Computed values

- amorphous Ga-Zn oxide (Ga:Zn = 1:2), O atom (bonded to 1 Ga and 2 Zn; 2.76 Å from the defect) at an O vacancy (charge 0; the missing O was bonded to 1 Ga and 2 Zn; nearest metals Ga at 1.5 Å, Zn at 1.5 Å, Zn at 1.9 Å, Ga at 3.0 Å and Zn at 3.3 Å): HSE06 on r²SCAN geometries (remark: such values missed their lab check; a learned potential made the glass; the sign means little, as η is near 1) quadrupole coupling C_Q of ¹⁷O 4.09 MHz
- amorphous indium-zinc oxide (2:1 In:Zn), O atom (bonded to 2 In and 2 Zn; 3.93 Å from the defect) at an O vacancy holding one H (charge +1; as H on metal; the missing O was bonded to 3 In and 1 Zn; nearest metals In at 2.1 Å, Zn at 2.4 Å, In at 2.6 Å, In at 2.7 Å and In at 3.0 Å): HSE06 on r²SCAN geometries (remark: such values missed their lab check; a learned potential made the glass; includes a lasting rearrangement of the glass) quadrupole coupling C_Q of ¹⁷O -4.25 MHz
- hexagonal V2AlC (space group P63/mmc), vacancy-mediated Ge diffusion, occupying the Al lattice site, associated with a missing Al atom: r2SCAN meta-GGA (remark: not checked against measurements) solute-vacancy binding energy (positive if they attract) 0.29 eV
- hexagonal La2O3, Zr–vacancy defect pair (Zr_{La}–v_{O}), most stable geometry for each charge state: HSE06 hybrid DFT (remark: not checked against measurements) relaxation volume (charge +1, Fermi level at the valence band top) -2.7 Å³, relaxation volume (charge +1, Fermi level at the conduction band bottom) -1.9 Å³, slope of the formation energy with tensile biaxial strain in the (001) plane (charge +1, Fermi level at the valence band top) 79 meV/%, slope of the formation energy with tensile strain under uniaxial stress along [100] (charge +1, Fermi level at the valence band top, minimum over orientations) -8 meV/%, slope of the formation energy with tensile strain under uniaxial stress along [100] (charge +1, Fermi level at the valence band top, maximum over orientations) 51 meV/%
- zinc-blende CdTe (space group F-43m), Zr on Cd's site: HSE06 hybrid DFT (remark: spin-orbit coupling matters here, and is left out; less sure for a partly filled d or f shell) transition level above valence band (+2/+1) 0.80 eV, transition level below conduction band (+2/+1) 0.78 eV, transition level above valence band (+1/0) 1.49 eV, transition level below conduction band (+1/0) 0.08 eV
- amorphous gallium-zinc oxide (2:1 Ga:Zn), Ga atom (bonded to 4 O; 2.71 Å from the defect) at an O vacancy holding one H (charge +1; as H on metal; the missing O was bonded to 3 Ga; nearest metals Ga at 1.6 Å, Ga at 2.2 Å, Ga at 2.7 Å, Zn at 3.2 Å and Ga at 3.5 Å): LAK on r²SCAN geometries (remark: such values missed their lab check; a learned potential made the glass) quadrupole coupling C_Q of ⁷¹Ga 41.7 MHz
- hydroxylated wurtzite ZnO(0001), with 5.6 bridging OH per nm², Cl atom (bonded to Cl) of intact adsorbed Cl2, coverage 0.92 per nm²: r²SCAN on r²SCAN+rVV10 geometries (remark: the slab has an unscreened polarization field; partly dissociated, with a bond stretched by over 18%; at best metastable, as a reacted form is lower; a bond of the surface opens; less sure, as electrons probably drifted into a level that the hole pulls down) Bader charge of Cl (with the core hole, counting its charge) 0.07 e, adsorbate's gain of Bader electrons with the core hole (which overstates the charge transfer) 0.48
- 4H-SiC, As–N defect pair (As_{Si}–N_{i}), most stable geometry for each charge state: HSE06 hybrid DFT (remark: the pair may not be bound; not checked against measurements) transition level above the valence band top at a hydrostatic volume change of -1.5% (+2/+1) 0.192 eV, transition level above the valence band top at a hydrostatic volume change of +1.5% (+2/+1) 0.174 eV, transition level above the valence band top at -2% biaxial strain in the (001) plane (+2/+1) 0.187 eV, transition level above the valence band top at +2% biaxial strain in the (001) plane (+2/+1) 0.076 eV, transition level above the valence band top at -1% strain under uniaxial stress along [100] in the most favourable orientation (+2/+1) 0.105 eV, transition level above the valence band top at +1% strain under uniaxial stress along [100] in the most favourable orientation (+2/+1) 0.152 eV
- slab of Si(100)-(2×1) with each dimer atom capped by one Cl and 0.8 caps per nm² subsequently exchanged for F, recoil ejection of SiF from the surface, SiF group with 3 Si–Si bonds to the solid and its Si at 1.95 Å below the outermost atom, launched as a whole with 8.288 eV along the outward normal, 1.18 nm² surface cell, T = 0 K, single trajectory: r²SCAN molecular dynamics force pulling the SiF back (at 105.31 fs) 0.50 eV/Å, force pulling the SiF back (at 128.18 fs) 0.37 eV/Å
- an extra C atom in amorphous Ru80P20, in one cell, at the most stable site, with nearby atoms Ru 2.00, Ru 2.01, Ru 2.02, Ru 2.08, Ru 2.10, Ru 2.24 Å away, without zero-point energy: r2SCAN meta-GGA (remark: not checked against measurements; a learned potential made the glass) solution energy at the most stable site (per atom, from diamond) 0.51 eV
- gaseous Cu(nacnac)(NCMe)⁺, doublet, rearranged, cation of: (acetonitrile)(N,N'-dimethyl-2,4-pentanediiminato)copper: ωB97X-D3(BJ) Hirshfeld charge on the Cu atom 0.38 e, Hirshfeld spin population on the Cu atom 0.04
- (2×2)-O/Ru(0001), 0.25 ML in hcp hollow sites, band of the C-H stretch of CH3 bonded to N (the highest in wavenumber of 4 such; one mode per cell) at the reacting site after the step Hf(NMe2)4 → Hf(NMe2)3* + NMe2*, computational cell 1.0 nm² in area: rev-vdW-DF2 (remark: the product may have lower forms) mean length of the stretching bonds 1.100 Å